First-principles data

tetragonal Ti3Ru2Au [P4/mmm] / PBEsol / basal-plane ρλ: 9.179 10⁻¹⁶ Ω m² / bulk resistivity × MFP, c direction: 15.39 10⁻¹⁶ Ω m² / VRH Poisson's ratio: 0.343 / vL (polycrystal): 5.383 km s⁻¹ / transverse acoustic velocity vT in polycrystalline form: 2.632 km s⁻¹ / Debye temperature (elastic): 356.8 K
tetragonal Au2AgZn [P4/mmm] / r2SCAN / basal-plane ρλ: 8.295 10⁻¹⁶ Ω m² / bulk resistivity × MFP, c direction: 11.14 10⁻¹⁶ Ω m²
CaCuSi3 [I4mm] / PBEsol / basal-plane ρλ: 12.65 10⁻¹⁶ Ω m² / bulk resistivity × MFP, c direction: 48.70 10⁻¹⁶ Ω m² / VRH Poisson's ratio: 0.281 / vL (polycrystal): 6.429 km s⁻¹ / transverse acoustic velocity vT in polycrystalline form: 3.550 km s⁻¹ / Debye temperature (elastic): 461.8 K
hexagonal ordered Ti0.75Zr0.25 [P-6m2] / PBEsol / basal-plane ρλ: 13.35 10⁻¹⁶ Ω m² / bulk resistivity × MFP, c direction: 21.38 10⁻¹⁶ Ω m²
tetragonal TaRh [P4/mmm] / SG4 / basal-plane ρλ: 6.247 10⁻¹⁶ Ω m² / bulk resistivity × MFP, c direction: 6.057 10⁻¹⁶ Ω m²
trigonal AuPd [P3m1] / PBEsol / basal-plane ρλ: 7.660 10⁻¹⁶ Ω m² / bulk resistivity × MFP, c direction: 17.10 10⁻¹⁶ Ω m²
rhombohedral BaPdAgIn [R3m] / r2SCAN / basal-plane ρλ: 12.11 10⁻¹⁶ Ω m² / bulk resistivity × MFP, c direction: 47.87 10⁻¹⁶ Ω m²
tetragonal BaLuTe2 [P4/mmm] / r2SCAN / basal-plane ρλ: 21.19 10⁻¹⁶ Ω m² / bulk resistivity × MFP, c direction: 22.81 10⁻¹⁶ Ω m²